DFT results

formula, space group, case, functional, remark, surface energy per unit area [J/m2]
(0 1 0)-oriented orthorhombic Mg₂La₃Au₃Sn surface, Amm2, 6.5 Å thick film, MACE-MPA-0 (machine-learned potential), -, 0.94
(1 0 0)-oriented tetragonal Ba₂Ag₃Se₂S₂ surface, I4/mmm, 7.1 Å thick film, PBEsol, -, 0.45
Ta4WMo5, P4/mmm, "(110) surface, 6.8 Å film", r2SCAN, -, 3.11
ZrTaAlC, P63mc, "(10-10) surface, 5.5 Å film", PBEsol, -, 2.62
(1 0 0)-oriented tetragonal FeCo₅Ni₂ surface, I4/mmm, 8.7 Å thick film, r2SCAN+rVV10, doubtful: it includes the strain energy of another functional's geometry, 2.77
(101̄0)-oriented rhombohedral CdSn₃Se₄ surface, R3̄m, 3.6 Å thick film, PET-OMAD-S (machine-learned potential), -, 0.41
(1 1 0)-oriented wurtzite-derived Mg₂SbN₃ surface, -, 10.2 Å thick film, r2SCAN, -, 1.76
(1 0 0)-oriented orthorhombic Mg₅Sb surface, Cmmm, 8.9 Å thick film, r2SCAN, -, 0.65
HfPt2O6, P-31m, "(10-11) surface, 12.5 Å film", HISS, doubtful: it includes the strain energy of another functional's geometry, 1.73
(1 1 1)-oriented cubic Ti₆Al₂C surface, Fm3̄m, 4.7 Å thick film, SevenNet-0 (machine-learned potential), -, 1.56
(0 1 0)-oriented monoclinic ScZr₂Au₆ surface, C2/m, 7.7 Å thick film, PBEsol, -, 1.12
(101̄1)-oriented ilmenite-type MgTiO₃ surface, -, 8.3 Å thick film, MACE-MPA-0 (machine-learned potential), -, 1.22
(0 1 0)-oriented monoclinic MgPt₂Si₂ surface, C2/m, 13.7 Å thick film, WC, doubtful: it includes the strain energy of another functional's geometry, 2.16
NbCo2Al3, P4/mmm, "(110) surface, 6.0 Å film", PBEsol, -, 2.34
(1 0 1)-oriented tetragonal Ta₂Ru₃Al surface, P4/mmm, 11.8 Å thick film, PET-MAD-S 1.6 (machine-learned potential), -, 3.04
(0 1 0)-oriented monoclinic Sr₂Cu₂HfSe₅ surface, C2/m, 8.0 Å thick film, PET-OMat-S (machine-learned potential), -, 0.38
(1 0 0)-oriented tetragonal CaCo₂B₂N surface, I4/mmm, 6.9 Å thick film, PET-OMat-S (machine-learned potential), -, 1.86
(1 0 0)-oriented tetragonal Cs₂PdI₂Cl₄ surface, I4/mmm, 16.1 Å thick film, r2SCAN, -, 0.15
(101̄0)-oriented trigonal Zr₂N surface, P3̄m1, 5.6 Å thick film, PBEsol, -, 2.41
(1 1 0)-oriented orthorhombic ordered Hf₁.₅Zr₀.₅Co surface, Pmc2₁, 7.6 Å thick film, HISS, doubtful: it includes the strain energy of another functional's geometry, 2.40
MgTi, P4/nmm, "(101) surface, 16.4 Å film", PET-OMat-S (machine-learned potential), -, 1.24
(1 0 1)-oriented tetragonal Mg₅PdAg₄ surface, P4/mmm, 12.7 Å thick film, PBEsol, -, 1.23
SrCuInS3, P21/m, "(010) surface, 7.8 Å film", r2SCAN+D3(BJ)-ATM, -, 0.67
Na3Ca2BiO6, Fddd, "(001) surface, 14.9 Å film", PBEsol, -, 0.96